Simulation summary

## low-cristobalite SiO2(101) (single-silanol coverage: 4.9 nm⁻²), band of the Si-O stretch of O bonded to Hf and Si (mixed with the Hf-O stretch of O bonded to Hf and Si; one mode per cell) at the reacting site after the step O-H* + Hf(MeCp)2Me(OMe) → O-Hf(MeCp)Me(OMe)* + MeCpH, cell area 1.6 nm²
rev-vdW-DF2 results
remark: such values missed their lab check in r2SCAN+rVV10; the product may have lower forms
harmonic wavenumber: 1032 cm-1

## Ni2Al3 intermetallic [P-3m1, #164], one added atom of silicon, on an Al site, having kicked out the Al atom
RPBE results
remark: not checked against measurements
formation energy relative to that of Si's most stable site (extreme Ni-rich limit, where a native defect costs no energy): 1.00 eV
formation energy relative to that of Si's most stable site (extreme Al-rich limit, where a native defect costs no energy): 0.47 eV
formation energy relative to that of Si's most stable site (chemical potentials midway between their two extremes): 0.71 eV

## alpha-alumina [R-3c, #167], Hg_Al, net spin moment: 2 μB for charge +1, 1 μB for charge 0
r2SCAN + one-dimensional multiphonon theory with HSE06 coupling results
remark: the carrier changes its orbital on the way; from an extrapolated curve; such values missed their lab check badly, and real capture can be far faster
direct multiphonon capture cross-section at 300 K (hole capture at charge 0): 2.2e-16 cm²

## hydroxyl-terminated monoclinic HfO2(-111) with 2.3 terminal and 2.3 bridged OH per nm², band of the antisymmetric Si-Cl stretch of Cl bonded to Si (2 modes per cell) at the reacting site after the step O-H* + Si2Cl6 → O-Si(SiCl3)Cl2* + HCl (SiCl3 = trichlorosilyl), cell area 1.3 nm²
r2SCAN+rVV10 results
remark: such values missed their lab check in r2SCAN+rVV10; the product may have lower forms
harmonic wavenumber of the band's lowest mode: 562 cm-1
harmonic wavenumber of the band's highest mode: 575 cm-1